compound & case & method & remark & reaction energy (from the separated reactants to the separated products) [eV] \\
\hline
a-SiO$_2$ with a surface OH coverage of 4.1 per nm² & reaction O-H* + PH2(tBu) → O-PH2* + isobutane (PH2(tBu) = (tert-butyl)phosphine), slab cell with a surface area of 1.45 nm² & optB88-vdW//r2SCAN+rVV10 & not checked against measurements; one patch of a glass that a learned potential made; the slab has a lower form & -0.48 \\